The neutral hydrogen interstitial in rock-salt tantalum carbide (tantalum-rich, 32 atoms/cell) was studied in r²SCAN (remark: doubtful), where its defect formation energy equals 2.04 eV.

Within revPBE, a neutral arsenic vacancy (next to 1 Ga and 3 In) in In$_2$GaAs$_2$Sb in P3m1 (24-site supercell, all Δμ = 0 relative to the elemental phases) (remark: doubtful: it includes the strain energy of another functional's geometry) is found to have a defect formation energy of 1.74 eV.